Calculated properties

We ran r2SCAN+rVV10 on the (110) chalcopyrite Sb$_2$SiZn surface (terminated by Sb2SiZn over Sb2SiZn) and found that its displacement of surface zinc atoms away from the middle of the slab is -0.49 Å and its displacement of surface silicon atoms away from the middle of the slab is -0.52 Å.
When the (10$\bar{1}$4) Cu$_3$Ni surface (R$\bar{3}$m, No. 166) (terminated by Cu3Ni over Cu3Ni) is calculated with r²SCAN, the displacement of surface copper atoms away from the middle of the slab is 0.01 Å and the displacement of surface nickel atoms away from the middle of the slab is -0.11 Å.
When the (010) Ga$_2$Mg$_5$ surface (Ibam, No. 72) (terminated by a half layer of Mg over Mg and Ga) is calculated with r²SCAN, the displacement of surface magnesium atoms away from the middle of the slab is -0.15 Å.
We ran r²SCAN on the (010) AlCa$_2$Pt$_2$Zn surface (Ibam, No. 72) (terminated by Ca over Pt) and found that its displacement of surface calcium atoms away from the middle of the slab is -0.03 Å.
We ran r²SCAN on the (10$\bar{1}$1) Mo$_3$N$_2$ surface (R$\bar{3}$m, No. 166) (terminated by N over Mo) and found that its displacement of surface nitrogen atoms away from the middle of the slab is -0.17 Å.
We ran r²SCAN on the (010) fergusonite NbNdO$_4$ surface (terminated by 2 O over Nd) and found that its displacement of surface oxygen atoms away from the middle of the slab is -0.05 Å.
When the (110) ordered Mg$_{0.5}$Zn$_{0.5}$Se surface (Pmn2$_1$, No. 31) (terminated by MgZnSe$_2$ over MgZnSe$_2$) is calculated with r2SCAN+rVV10, the displacement of surface magnesium atoms away from the middle of the slab is -0.41 Å and the displacement of surface zinc atoms away from the middle of the slab is -0.68 Å.
We ran r²SCAN on the (201) Ag$_2$CrO$_6$P surface (C2/m, No. 12) (terminated by Ag$_2$O over 3 O) and found that its displacement of surface oxygen atoms away from the middle of the slab is 0.00 Å and its displacement of surface silver atoms away from the middle of the slab is -0.30 Å.
We ran r²SCAN on the (10$\bar{1}$0) Cl$_{12}$CoSc$_7$ surface (R$\bar{3}$, No. 148) (terminated by Cl over Cl, a half layer of Sc$_2$Cl$_2$, ScCl, Cl, ScCl and CoSc) and found that its displacement of surface chlorine atoms away from the middle of the slab is -0.07 Å.
When the (110) monoclinic O$_3$SiZn pyroxene surface (terminated by O (out of SiO$_2$) over SiO (out of SiO$_2$) and O) is calculated with r²SCAN, the displacement of surface oxygen atoms away from the middle of the slab is -0.71 Å.
When the (100) PtSiSr surface (P2$_1$3, No. 198) (terminated by Pt over Sr) is calculated with r²SCAN, the displacement of surface platinum atoms away from the middle of the slab is -0.17 Å.
We ran r²SCAN on the (001) surface of PrPt (Cmcm) (ending in PrPt over PrPt) and found that its displacement of surface praseodymium atoms away from the middle of the slab is -0.07 Å and its displacement of surface platinum atoms away from the middle of the slab is -0.15 Å.
We ran r²SCAN on the (10-10) surface of CaLa4Si3O13 (P63) (ending in O over O and SiO) and found that its displacement of surface oxygen atoms away from the middle of the slab is -0.26 Å.
We ran r²SCAN on the (001) CCoLu surface (P4$_2$/mmc, No. 131) (terminated by a half layer of Lu over CoC) and found that its displacement of surface lutetium atoms away from the middle of the slab is -0.25 Å.
We ran r²SCAN on the (100) AgCaYZn surface (P4mm, No. 99) (terminated by a half layer of AgZn over CaY) and found that its displacement of surface silver atoms away from the middle of the slab is -0.10 Å and its displacement of surface zinc atoms away from the middle of the slab is -0.06 Å.
We ran r²SCAN on the (001) CuGd$_2$RbS$_4$ surface (Cmcm, No. 63) (terminated by a half layer of RbCuS over S) and found that its displacement of surface copper atoms away from the middle of the slab is -0.27 Å, its displacement of surface sulfur atoms away from the middle of the slab is 0.05 Å and its displacement of surface rubidium atoms away from the middle of the slab is -0.18 Å.
We ran r²SCAN on the (010) Cu$_2$HgSe$_4$Si surface (Pmn2$_1$, No. 31) (terminated by 2 Se over 2 Cu) and found that its displacement of surface selenium atoms away from the middle of the slab is 0.04 Å.
When the (011) CaF$_2$ surface (Pnma, No. 62) (terminated by F over F and Ca) is calculated with r²SCAN, the displacement of surface fluorine atoms away from the middle of the slab is -0.22 Å.
When the (103) AgZr$_2$ surface (I4/mmm, No. 139) (terminated by AgZr2 over AgZr2) is calculated with r²SCAN, the displacement of surface zirconium atoms away from the middle of the slab is -0.08 Å and the displacement of surface silver atoms away from the middle of the slab is -0.01 Å.
We ran r2SCAN+U on the (010) Ca$_2$O$_4$V surface (Pbam, No. 55) (terminated by CaO over O) and found that its displacement of surface calcium atoms away from the middle of the slab is -0.24 Å and its displacement of surface oxygen atoms away from the middle of the slab is -0.05 Å.
When the (001) PtRhSr surface (Imma, No. 74) (terminated by a half layer of Pt over Sr) is calculated with r²SCAN, the displacement of surface platinum atoms away from the middle of the slab is -0.22 Å.
When the (10-10) surface of Ta2N (P-31m) (ending in half a plane of Ta2N over Ta2N) is calculated with r²SCAN, the displacement of surface tantalum atoms away from the middle of the slab is -0.23 Å and the displacement of surface nitrogen atoms away from the middle of the slab is -0.05 Å.
When the (01$\bar{1}$2) B$_2$CoO$_6$Sn surface (R$\bar{3}$, No. 148) (terminated by a half layer of O over a half layer of B$_2$O$_2$, a half layer of O and CoSn) is calculated with r2SCAN+U, the displacement of surface oxygen atoms away from the middle of the slab is -1.83 Å.
We ran r2SCAN+rVV10 on the (110) BK$_3$P$_2$ surface (C2/c, No. 15) (terminated by KP over K) and found that its displacement of surface potassium atoms away from the middle of the slab is 0.08 Å and its displacement of surface phosphorus atoms away from the middle of the slab is -0.24 Å.
When the (110) AgAu$_4$Mg surface (C2/m, No. 12) (terminated by a half layer of Ag over Au) is calculated with r²SCAN, the displacement of surface silver atoms away from the middle of the slab is -0.18 Å.
When the (100) L10 GaMn surface (P4/mmm, No. 123) (terminated by a half layer of Ga over Mn) is calculated with r²SCAN, the displacement of surface gallium atoms away from the middle of the slab is -0.01 Å.
When the (010) Ge$_2$RuSc surface (Pbam, No. 55) (terminated by a half layer of Ru over 2 Sc) is calculated with r²SCAN, the displacement of surface ruthenium atoms away from the middle of the slab is -0.17 Å.
We ran r²SCAN on the (100) AsCoLaN surface (P4/nmm, No. 129) (terminated by AsCoLaN over AsCoLaN) and found that its displacement of surface lanthanum atoms away from the middle of the slab is -0.23 Å, its displacement of surface cobalt atoms away from the middle of the slab is -0.16 Å, its displacement of surface arsenic atoms away from the middle of the slab is 0.19 Å and its displacement of surface nitrogen atoms away from the middle of the slab is -0.27 Å.
We ran r²SCAN on the (100) B2 IrTi surface (terminated by a half layer of Ti over Ir) and found that its displacement of surface titanium atoms away from the middle of the slab is -0.22 Å.
We ran r2SCAN+U on the (110) CoGe$_2$O$_6$Sr surface (C2/c, No. 15) (terminated by O over CoO) and found that its displacement of surface oxygen atoms away from the middle of the slab is 0.00 Å.
We ran r²SCAN on the (10$\bar{1}$0) ScSn$_2$YZn$_2$ surface (P6$_3$/mmc, No. 194) (terminated by ZnSn over YSc) and found that its displacement of surface zinc atoms away from the middle of the slab is 0.25 Å and its displacement of surface tin atoms away from the middle of the slab is -0.02 Å.
We ran r2SCAN+rVV10 on the (010) Cu$_2$HgSe$_2$SiTe$_2$ surface (Fmm2, No. 42) (terminated by a half layer of Cu over Te) and found that its displacement of surface copper atoms away from the middle of the slab is -0.98 Å.